Simulation summary

tetragonal YMg5SiH [P4/nmm] was studied in r²SCAN, where its density equals 2.57 g/cm³, its cohesive energy equals 2.70 eV/atom and its states at Fermi level equals 0.275 per eV per atom.

In the lab, LiVO3 (monoclinic, C2/c) shows a density of 3.0005 g/cm³. monoclinic lithium metavanadate [P21/c] was studied in r²SCAN+U, where its density equals 3.01 g/cm³ and its energy above competing phases equals -6 meV/atom.

Within r²SCAN+rVV10, tetragonal GeB39P40 [P-4] is found to have a density of 3.05 g/cm³, an energy above competing phases of 28 meV/atom, a cohesive energy of 5.35 eV/atom and a states at Fermi level of 0.07 per eV per atom.

tetragonal Ag5Al3F14 [P4/mnc] was studied in r²SCAN+D4, where its density equals 5.40 g/cm³ and its energy above competing phases equals 6 meV/atom.

Experimentally, Ti2AlC (P63/mmc) has a density of 4.1 g/cm³ (211 MAX phase). Ti2AlC MAX phase was studied in r²SCAN, where its density equals 4.04 g/cm³, its energy above competing phases equals -13 meV/atom, its cohesive energy equals 5.93 eV/atom and its states at Fermi level equals 0.31 per eV per atom.

Within r²SCAN, BiSc2ZrS2 [P-3m1] is found to have a density of 6.18 g/cm³, an energy above competing phases of 143 meV/atom, a cohesive energy of 5.11 eV/atom and a states at Fermi level of 0.42 per eV per atom.

trigonal Na3Ti14N18 [P-31m] was studied in r²SCAN, where its density equals 4.60 g/cm³, its energy above competing phases equals 13 meV/atom, its cohesive energy equals 6.10 eV/atom and its states at Fermi level equals 0.25 per eV per atom.

In experiments on BAs (F-43m), the density is 5.22 g/cm³. w-boron arsenide was studied in r²SCAN, where its density equals 5.20 g/cm³, its energy above competing phases equals 30 meV/atom and its cohesive energy equals 4.62 eV/atom.

Within PBEsol, cubic VNi12Si3 [Im-3m] is found to have a density of 8.33 g/cm³, an energy above competing phases of 10 meV/atom and a states at Fermi level of 0.36 per eV per atom.

tetragonal KMn5Ge3 [P4/mmm] was studied in r²SCAN, where its density equals 5.34 g/cm³, its energy above competing phases equals 69 meV/atom, its cohesive energy equals 3.31 eV/atom and its states at Fermi level equals 0.34 per eV per atom.

Within r²SCAN, orthorhombic LaNi4Si [Cmmm] is found to have a density of 7.87 g/cm³, an energy above competing phases of -15 meV/atom, a cohesive energy of 5.04 eV/atom and a states at Fermi level of 0.64 per eV per atom.

Within r²SCAN, tetragonal Y3InAs3 [P4/nmm] is found to have a density of 5.77 g/cm³, an energy above competing phases of 48 meV/atom, a cohesive energy of 4.85 eV/atom and a states at Fermi level of 0.18 per eV per atom.

orthorhombic ZnHfSiO4F2 [Pna21] was studied in r²SCAN, where its density equals 5.83 g/cm³, its energy above competing phases equals 51 meV/atom and its cohesive energy equals 5.96 eV/atom.

rhombohedral Hf3Pt4 [R-3] was studied in r²SCAN, where its density equals 17.57 g/cm³, its energy above competing phases equals 31 meV/atom, its cohesive energy equals 7.15 eV/atom and its states at Fermi level equals 0.48 per eV per atom.

Experiment gives ZrSiSe (tetragonal, P4/nmm) a density of 5.98 g/cm³ (X-ray density). Within r²SCAN, tetragonal zirconium silicon selenide [I4/mmm] is found to have a density of 5.45 g/cm³, an energy above competing phases of 93 meV/atom, a cohesive energy of 5.41 eV/atom and a states at Fermi level of 0.19 per eV per atom.

As measured, CaSi2 (C12, R-3m) has a density of 2.5 g/cm³. Within r²SCAN, hexagonal calcium disilicide [P63/mmc] is found to have a density of 2.54 g/cm³, an energy above competing phases of 77 meV/atom, a cohesive energy of 4.16 eV/atom and a states at Fermi level of 0.32 per eV per atom.